First-principles data

Task: estimate the r²SCAN+U shifted to the HSE06 gap result for UGa2Br6 [P2_1/c].
Answer: refractive index in the long-wavelength limit 2.00, electronic part of the relative permittivity (εel) 4.01, refractive index at a wavelength of 589 nm 2.08, Δn (long-wavelength limit) 0.040, birefringence at a wavelength of 589 nm 0.046 and direct-transition absorption onset at α = 1 × 10⁴ cm⁻¹ 3.04 eV

Q: What does r²SCAN+rVV10 shifted to the HSE06 gap give for Tl2PbBr4 [Pbam]?
A: The refractive index in the long-wavelength limit is 2.18, the electronic part of the relative permittivity (εel) is 4.77, the refractive index at a wavelength of 589 nm is 2.30, the Δn (long-wavelength limit) is 0.061, the birefringence at a wavelength of 589 nm is 0.075 and the Abbe's number is 14.